First-principles data

## non-crystalline InGaZnO<sub>4</sub> formed by cooling at 3 kelvin per picosecond, In atom (neighbours O at 2.10, 2.13, 2.18, 2.23 and 2.39 Å; nearest metal In at 3.17 Å; 2.09 Å from the defect) at an O vacancy holding one H (charge 0; as H on metal; the missing O was bonded to 2 In and 1 Zn; nearest metals In at 1.9 Å, In at 2.1 Å, Zn at 2.1 Å, Ga at 3.3 Å and Zn at 3.4 Å)
DFT (r2SCAN) results
remark: a learned potential made the glass; it may ionize in a larger cell; this form is never the stable one in HSE06
local s spin magnetization inside the PAW sphere: 0.051 electrons
p-orbital spin population in the atom's PAW sphere: 0.024 electrons
atomic d spin population ρ<sub>d</sub> within the PAW radius: 0.004 electrons